Simulation summary

Formula; Case; Functional; Remark; Result
elementary step N₂H₄* ⟶ NH₂NH* + H* on an Ir(211) surface precovered with hexafluoroacetylacetonate at 1.6 nm⁻²; 1.82 nm² cell, hfac: hexafluoroacetylacetonate; harmonic transition-state theory on optB88-vdW//rev-vdW-DF2; the same calculation in rev-vdW-DF2 missed its lab check on clean surfaces' barriers; "log10 of the forward rate constant in s⁻¹ (200 °C) 3.4; log10 of the forward rate constant in s⁻¹ (300 °C) 5.1; log10 of the forward rate constant in s⁻¹ (400 °C) 6.2; log10 of the backward rate constant in s⁻¹ (300 °C, per site at unit coverages) 3.9"
reaction Ru(hfac)2(CO)2* → Ru(CF3C(O)CC(CF3)O)(hfac)(CO)2* + H* on Ru(0001) precovered with 13.2 Al per nm²; 1.59 nm² cell, hfac: hexafluoroacetylacetonate; harmonic transition-state theory on r2SCAN+rVV10//rev-vdW-DF2; "the same calculation in rev-vdW-DF2 missed its lab check on clean surfaces' barriers; the surface itself rearranges; an adsorbed state may be short-lived; the barrier may be too high, as the path starts above the reactants' lowest state; the layer rearranges into a higher form than its reference, and a lower one may exist; the search may have missed a lower arrangement of the layer; may be too fast, as any rise to the separated fragments isn't counted"; "log10 of the forward rate constant in s⁻¹ (200 °C) -2.2; log10 of the forward rate constant in s⁻¹ (300 °C) 0.5; log10 of the forward rate constant in s⁻¹ (400 °C) 2.3"
reaction AlCpI2* → AlCpI* + I* on Al/Ir-terminated IrAl(110); -; harmonic transition-state theory on rev-vdW-DF2; "this method missed its lab check on barriers; an adsorbate's ring lies on the surface, and has nearly left its metal; no saddle was found on the path"; "log10 of the forward rate constant in s⁻¹ (200 °C) 10.6; log10 of the forward rate constant in s⁻¹ (300 °C) 11.2; log10 of the forward rate constant in s⁻¹ (400 °C) 11.6; log10 of the backward rate constant in s⁻¹ (300 °C, per site at unit coverages) 7.3"
the reaction Pt(CH2CHCH2)2* → Pt(CH2CHCH2)* + CH2CHCH2* on Pt(111); -; harmonic transition-state theory on RPBE//rev-vdW-DF2; -; "log10 of the forward rate constant in s⁻¹ (200 °C) 8.2; log10 of the forward rate constant in s⁻¹ (300 °C) 9.2; log10 of the forward rate constant in s⁻¹ (400 °C) 9.9; log10 of the backward rate constant in s⁻¹ (300 °C, per site at unit coverages) 6.4; log10 of the reaction probability per collision from the gas (300 °C) -0.1"